[r²SCAN+rVV10] amorphous Ta67Bi17Si16 oxide (remark: a learned potential made the glass): mean Born charge (Bi) = 4.16 e, mean Born charge (O) = -2.40 e, mean Born charge (Si) = 4.00 e, mean Born charge (Ta) = 6.08 e
[r²SCAN+rVV10] non-crystalline La–O–N (41.5 at.% La, 50.9 at.% O and 7.6 at.% N) (remark: a learned potential made the glass): mean Born charge (La) = 3.99 e, mean Born charge (N) = -3.43 e, mean Born charge (O) = -2.73 e
[r²SCAN+rVV10] non-crystalline Si24.5Sr13.2O62.3 (remark: a learned potential made the glass): mean Born charge (O) = -1.73 e, mean Born charge (Si) = 3.08 e, mean Born charge (Sr) = 2.42 e
[r²SCAN+rVV10] amorphous Hf55Ta45 oxide (remark: a learned potential made the glass): mean Born charge (Hf) = 5.17 e, mean Born charge (O) = -2.47 e, mean Born charge (Ta) = 5.92 e
[r²SCAN+rVV10] non-crystalline Al26.8Sc13.2O60 (remark: a learned potential made the glass): mean Born charge (Al) = 2.82 e, mean Born charge (O) = -2.03 e, mean Born charge (Sc) = 3.53 e
[r²SCAN+rVV10] non-crystalline In36.7Si2.8O60.6 (remark: a learned potential made the glass): mean Born charge (In) = 3.25 e, mean Born charge (O) = -2.12 e, mean Born charge (Si) = 3.24 e
[r²SCAN+rVV10] non-crystalline Al18.4Sr13.5Hf9O59.1 (remark: a learned potential made the glass): mean Born charge (Al) = 2.63 e, mean Born charge (Hf) = 4.28 e, mean Born charge (O) = -2.03 e, mean Born charge (Sr) = 2.47 e
[r²SCAN+rVV10] non-crystalline GeAsSe (atomic ratio Ge:As:Se = 32:29:39) (remark: a learned potential made the glass): mean Born charge (As) = -0.01 e, mean Born charge (Ge) = 2.05 e, mean Born charge (Se) = -1.67 e
[r²SCAN+rVV10] non-crystalline Si23.2Ba7.4B6.3O63.2 (remark: a learned potential made the glass): mean Born charge (B) = 2.13 e, mean Born charge (Ba) = 2.59 e, mean Born charge (O) = -1.69 e, mean Born charge (Si) = 3.17 e
[r²SCAN+rVV10] non-crystalline SiTe (atomic ratio Si:Te = 37:63) (remark: a learned potential made the glass): mean Born charge (Si) = 1.50 e, mean Born charge (Te) = -0.88 e
[r²SCAN+rVV10] amorphous Sn51Ge29W20 oxide (remark: a learned potential made the glass): mean Born charge (Ge) = 3.53 e, mean Born charge (O) = -1.93 e, mean Born charge (Sn) = 4.14 e, mean Born charge (W) = 5.42 e
[r²SCAN+rVV10] non-crystalline Al20.2Si16.5O63.3 (remark: a learned potential made the glass): mean Born charge (Al) = 2.72 e, mean Born charge (O) = -1.70 e, mean Born charge (Si) = 3.18 e
[r²SCAN+rVV10] non-crystalline Al27.7Si10.2O62 (remark: a learned potential made the glass): mean Born charge (Al) = 2.76 e, mean Born charge (O) = -1.76 e, mean Born charge (Si) = 3.18 e
[r²SCAN+rVV10] non-crystalline Nb19.1Ta9.4O71.4 (remark: a learned potential made the glass): mean Born charge (Nb) = 6.18 e, mean Born charge (O) = -2.50 e, mean Born charge (Ta) = 6.39 e
[r²SCAN+rVV10] non-crystalline Si–Ca–O–N (27.5 at.% Si, 16.1 at.% Ca, 27.1 at.% O and 29.3 at.% N) (remark: a learned potential made the glass): mean Born charge (Ca) = 2.40 e, mean Born charge (N) = -2.32 e, mean Born charge (O) = -1.99 e, mean Born charge (Si) = 3.04 e
[r²SCAN+rVV10] non-crystalline GeTeSe (atomic ratio Ge:Te:Se = 11:8:81) (remark: a learned potential made the glass): mean Born charge (Ge) = 2.39 e, mean Born charge (Se) = -0.39 e, mean Born charge (Te) = 0.70 e
[r²SCAN+rVV10] non-crystalline BN:H (68 at.% B, 5 at.% N and 27 at.% H, mass density 1.881 g cm⁻³) (remark: a learned potential made the glass; the alloy has partly unmixed): mean Born charge (B) = 0.19 e, mean Born charge (H) = -0.14 e, mean Born charge (N) = -1.79 e
[r²SCAN+rVV10] non-crystalline AsSbSe (atomic ratio As:Sb:Se = 23:34:43) (remark: a learned potential made the glass): mean Born charge (As) = 0.12 e, mean Born charge (Sb) = 2.70 e, mean Born charge (Se) = -2.14 e
[r²SCAN+rVV10] amorphous Sn55Ga25Si20 oxide (remark: a learned potential made the glass): mean Born charge (Ga) = 3.10 e, mean Born charge (O) = -1.96 e, mean Born charge (Si) = 3.38 e, mean Born charge (Sn) = 4.05 e
[r²SCAN+rVV10] non-crystalline Si23.6B6.7Al4.9O64.7 (remark: a learned potential made the glass; the cells have voids): mean Born charge (Al) = 2.64 e, mean Born charge (B) = 2.21 e, mean Born charge (O) = -1.59 e, mean Born charge (Si) = 3.17 e
[r²SCAN+rVV10] non-crystalline Al17.4Ge14.5Zr4.3O63.8 (remark: a learned potential made the glass): mean Born charge (Al) = 2.89 e, mean Born charge (Ge) = 3.47 e, mean Born charge (O) = -1.91 e, mean Born charge (Zr) = 4.72 e
[r²SCAN+rVV10] non-crystalline Hf20Al10.9Ti2.1Zr2.1O64.9 (remark: a learned potential made the glass): mean Born charge (Al) = 2.99 e, mean Born charge (Hf) = 4.91 e, mean Born charge (O) = -2.34 e, mean Born charge (Ti) = 4.56 e, mean Born charge (Zr) = 4.99 e
[r²SCAN+rVV10] amorphous Hf37La31Al25Si7 oxide (remark: a learned potential made the glass): mean Born charge (Al) = 2.83 e, mean Born charge (Hf) = 4.70 e, mean Born charge (La) = 4.12 e, mean Born charge (O) = -2.30 e, mean Born charge (Si) = 3.32 e
[r²SCAN+rVV10] non-crystalline Ge2PSe7 (remark: a learned potential made the glass): mean Born charge (Ge) = 2.38 e, mean Born charge (P) = 1.32 e, mean Born charge (Se) = -0.87 e